First-principles data

Compound; Space group; System; Method; Remark; Result
Si3Ge (P-4m2) with Bi on 6.25% of the Ge sites (7.5×10²⁰ cm⁻³); -; ordered alloy, periodic array of neutral dopants, at the undoped r2SCAN lattice, no spin-orbit coupling; TASK on r²SCAN geometries; not checked against measurements; "EF − EC (rigid-band approximation, undoped host at the same electron concentration) 0.456 eV; rigid-band density of states at the Fermi level of the undoped host at the same electron concentration 4e+21 per eV per cm³"
TS of the protolysis IrF6(g) + (CH3)3CNH2(g) → Ir((CH3)3CNH)F5(g) + HF(g); -; quartet path; ωB97X-D3(BJ); -; "length of the Ir-F bond being cleaved 2.56 Å; MBO of the breaking Ir–F bond 0.19; length of the H-N bond being cleaved 1.61 Å; MBO of the breaking H–N bond 0.11; forming Ir–N bond length 2.63 Å; Mayer bond order of the incipient Ir···N bond 0.19"
amorphous InGaZnO4 (cooled at 270 K/ps); -; "In atom (bonded to 5 O; 3.58 Å from the defect) at interstitial H (charge +1; as a hydroxyl; nearest metals In at 2.7 Å, Zn at 2.8 Å, In at 2.8 Å, In at 3.1 Å and In at 3.1 Å)"; LAK on r²SCAN geometries; "such values missed their lab check, which had only other elements; a learned potential made the glass; includes a lasting rearrangement of the glass; the sign means little, as η is near 1"; ¹¹⁵In quadrupolar coupling constant C_Q 272 MHz
gaseous GeOF; -; name: fluorooxogermanium; ωB97X-D3(BJ); -; "ω_harm (mode 1 of 3, numbered by increasing wavenumber) 169 cm-1; ω_harm (mode 2 of 3, numbered by increasing wavenumber) 673 cm-1; ω_harm (mode 3 of 3, numbered by increasing wavenumber) 748 cm-1"
an isolated pair of neutral Be and Ga atoms; -; lowest electronic state found, spin-unrestricted; scalar-relativistic r²SCAN; -; "number of unpaired electrons (nα − nβ) at r = 1.4 Å 3; number of unpaired electrons (nα − nβ) at r = 1.5 Å 3; number of unpaired electrons (nα − nβ) at r = 1.6 Å 3; number of unpaired electrons (nα − nβ) at r = 1.8 Å 3"
O at a Σ = 19 (116)[1-10] symmetric tilt GB in body-centred cubic Mo; -; one solute per 0.61 nm² of boundary area; r2SCAN; only its sign was checked against measurements; "Rice-Wang strengthening energy per solute atom (positive = strengthening, negative = embrittling), solute in its most stable site on either fracture surface -1.51 eV; work of separation with solute minus that without, per area (solute at the most stable site of either fracture surface) -0.40 J/m^2"
Sc2RuIn; P4/mmm; r2SCAN-optimized geometry; r²SCAN + Boltzmann transport with a constant mean free path; not checked against measurements; "transverse orbital magnetoresistance Δρ/ρ at Bλ = 100 T nm (averaged over three axes) 1.2 %; transverse orbital magnetoresistance Δρ/ρ at Bλ = 1000 T nm (averaged over three axes) 32 %; orbital magnetoresistance with field parallel to current (average of three axes, B times mean free path = 100 T nm) 0.26 %; orbital magnetoresistance with field parallel to current (average of three axes, B times mean free path = 1000 T nm) 3.4 %"
system of one Ne atom and a single unsupported 1H-MoS2 sheet without defects; -; transition-state structure for through-plane transport; r²SCAN+rVV10; -; total spin moment Ms 0.00 Bohr magnetons
CoSi2; Fm-3m; (210) surface, outer planes as cut: Co/Si2/Co/Si2 at depths of 0.0/0.6/1.2/1.8 Å; rev-vdW-DF2; not checked against measurements; "surface formation energy (at mid-range chemical potentials) 2.49 J/m^2; surface formation energy (Si-poor limit) 2.45 J/m^2; surface formation energy (Si-rich limit) 2.53 J/m^2"
Al2O3 (aluminum oxide); R-3c; decohesion between adjacent (01-12) planes, corundum-type, cut across the 1.35 Å interlayer gap, O/O terminations; HSE06 on r²SCAN geometries; not checked against measurements; relaxed work of separation W_sep in the 1×1 surface cell (both surfaces combined) 3.59 J/m^2
Co (cobalt); P63/mmc; iron on the cobalt site at the prism-plane a-type edge dislocation, b = 1/3⟨11-20⟩, line direction [0001], slip plane (1-100), one defect per 8.2 Å of dislocation line; RPBE; -; "dNN(Fe) at the dislocation core 2.46 Å; Löwdin atomic charge of Fe at the dislocation core 0.35 e; Hirshfeld moment on the Fe atom at the dislocation core 2.88 Bohr magnetons; distance from the dislocation core center to the most stable site 1.4 Å; excess Voronoi cell volume at its preferred segregation site in the solute-free core 18.3 %"
InGaZnO4 (R3m) containing 3.1×10²¹ cm⁻³ of Ti_Ga defects (25% of Ga sites); -; Ga and Zn ordered into separate layers, periodic impurities in the neutral charge state, lattice vectors from r2SCAN before doping, SOC off; r2SCAN; "the same calculation in HSE06 missed its lab check; the band is ill-defined, so it's taken as rigid; dopant states pin the Fermi level, so the carrier count is an estimate"; "Fermi level relative to the valence band maximum 3.500 eV; optical band gap widening 1.777 eV"